Simulation summary

Compound & System & Functional & Remark & Core-level Hf 4f7/2 binding-energy shift (relative to the substrate's own line) [eV] \\
\hline
am-HfO$_{2}$ with a surface F concentration of 6.7 at./nm² & surface Hf atom (bonded to 5 O and F, and to F of the adsorbate; 3.2 Å below the adsorbate-free surface's top heavy atom) beside reacted ClF3 (split into ClF2 (on Hf) and F (on Hf)), coverage 0.84 per nm² & HSE06 ΔSCF on r²SCAN+rVV10 geometries & its lab check passed, but had no case like this; one small patch, and a learned potential made the glass; the surface is metastable, as it has a lower form; other products may be lower; less sure for a transition metal in a compound & 0.62 \\